DFT results

DFT-PBEsol run on potassium scandium thallium iodide (K2ScTlI6) (R3), neutral I vacancy (site 2 of 2), pure-element reservoirs, 30-atom supercell finished: energy of formation = 2.5 eV
DFT-PBEsol run on yttrium scandium zirconium antimonide (YSc2ZrSb2) (I4mm), neutral Y vacancy, pure-element reservoirs, 30-atom supercell finished: energy of formation = 3.0 eV
optB88-vdW run on Bi3PS3 (P21/m), neutral P vacancy, 28-atom cell, from the pure elements (remark: doubtful: it includes the strain energy of another functional's geometry) finished: energy of formation = 1.2 eV
TM run on ordered Cd0.5Zn0.5Se (I-42d), neutral Se interstitial, pure-element reservoirs, 32-atom supercell (remark: doubtful: it includes the strain energy of another functional's geometry) finished: energy of formation = 1.4 eV
DFT-PBEsol run on Mg-Ti-Pd-Zn compound MgTi2Pd4Zn (R-3m), neutral Pd vacancy (8-fold site), pure-element reservoirs, 32-atom supercell finished: energy of formation = 1.9 eV
DFT-r2SCAN run on Ag5InF8 (I-4), neutral Ag vacancy (11-fold site), 28-atom cell, from the pure elements finished: energy of formation = 0.9 eV
DFT-r2SCAN run on ordered AlAs0.5Sb0.5 (Pmm2), neutral H interstitial, pure-element reservoirs, 48-atom supercell (remark: doubtful) finished: energy of formation = 1.4 eV
DFT-HSE06 run on titanium tantalum niobium carbide (TiTaNb2C3) (R3m), neutral C vacancy (site 3 of 3), pure-element reservoirs, 28-atom supercell (remark: doubtful: it includes the strain energy of another functional's geometry) finished: energy of formation = 0.4 eV
DFT-r2SCAN run on CaNi4Au8 (C2/m), neutral Au interstitial, 26-atom cell, from the pure elements (remark: doubtful: a label or description may not fit the structure that was computed) finished: energy of formation = 2.2 eV
SevenNet-0 (machine-learned potential) run on ordered Ba0.5Sr0.5Ge (Pmc2_1), neutral Sr vacancy, pure-element reservoirs, 32-atom supercell finished: energy of formation = 1.6 eV
PET-OMat-S (machine-learned potential) run on Fe-Pt-Ni compound FePt2Ni (P4mm), neutral Pt vacancy (next to 4 Ni and 8 Pt), pure-element reservoirs, 32-atom supercell finished: energy of formation = 1.4 eV
MACE-MPA-0 (machine-learned potential) run on calcium nickel silicide (Ca3Ni4Si4) (I-43m), neutral Si-on-Ni antisite, pure-element reservoirs, 33-atom supercell finished: energy of formation = 1.2 eV